Computed values

Q: What does PET-OMat-S (machine-learned potential) give for tetragonal Cu6 Ir1 Ni1 [P4/mmm, tetragonal] (ε_biax = +2% in the (001) plane, all other strains zero)?
A: The energy relative to the unstrained cell is 10.01 meV/atom and the mean in-plane stress, positive in tension is 6.307 GPa.

Task: estimate the DFT (PBEsol) result for TiSi2-type RuAl2 ((001) biaxial strain, ε = -1%).
Answer: energy relative to the unstrained cell 3.304 meV/atom and mean in-plane stress, positive in tension -3.944 GPa

Task: estimate the SevenNet-0+D3(BJ) (machine-learned potential) result for ilmenite-type ZnGeO3 [R-3] (+1.5% shear strain between [0001] and [1-100]).
Answer: energy relative to the unstrained cell 0.140 meV/atom and shear stress 0.295 GPa

Task: estimate the PET-OMAD-S+D3(BJ) (machine-learned potential) result for hexagonal yttrium heptatantalate [P-6c2, hexagonal] ((0001) biaxial strain, ε = +1.5%).
Answer: energy relative to the unstrained cell 7.164 meV/atom and mean in-plane stress, positive in tension 6.152 GPa